Computed values

amorphous In-Ga-Zn oxide (In:Ga:Zn = 2:1:1), O atom (neighbours Zn at 1.93 Å (which has 4 O), In at 2.09 Å (4 O), In at 2.29 Å (5 O), Zn at 2.42 Å (5 O); 2.71 Å from the defect) at an O vacancy (charge +2; the missing O was bonded to 2 In and 1 Ga; nearest metals In at 2.2 Å, Ga at 2.7 Å, Zn at 2.7 Å, In at 2.7 Å and Zn at 3.0 Å), 1 eV broadening, energy scale calibrated to ZnO's measured peak
functional: LAK with a full core hole on r²SCAN geometries
remark: such values missed their lab check; a learned potential made the glass
O K-edge XANES peak energy (peak 5 of 7): 538.5 eV
O K-edge XANES peak energy (peak 6 of 7): 541.2 eV
O K-edge XANES peak energy (peak 7 of 7): 545.5 eV

amorphous InGaZnO4 (cooled at 3 K/ps), O atom (neighbours Ga at 1.86 Å (which has 4 O), Zn at 2.02 Å (4 O), Zn at 2.08 Å (4 O), Zn at 2.17 Å (4 O); 2.56 Å from the defect) at an O vacancy (charge +2; the missing O was bonded to 1 In and 2 Ga; nearest metals Ga at 2.4 Å, Zn at 2.7 Å, Ga at 2.7 Å, In at 2.8 Å and Zn at 2.8 Å), 1 eV broadening, energy scale calibrated to ZnO's measured peak
functional: r²SCAN with half a core hole
remark: such values missed their lab check; a learned potential made the glass
O K-edge XANES peak energy (peak 5 of 5): 546.8 eV